{"formula": "n = 2 Ruddlesden–Popper Sr3Ti2O7", "xc": "DFT (r2SCAN)", "highest phonon frequency [cm-1]": 824, "highest longitudinal phonon frequency at gamma [cm-1]": 743, "mean phonon frequency [cm-1]": 308, "Debye temperature of the mean phonon frequency [K]": 591, "widest phonon gap [cm-1]": 33, "zero point energy [meV/atom]": 57.3}
{"formula": "calcium manganese pyrophosphate (CaMnP2O7)", "sg": "P-1", "case": "calculated at 600 K", "xc": "r2SCAN+U", "median free path (heat carriers) [nm]": 2.4, "median speed (heat carriers) [km/s]": 2.8, "median lifetime (heat carriers) [ps]": 0.93}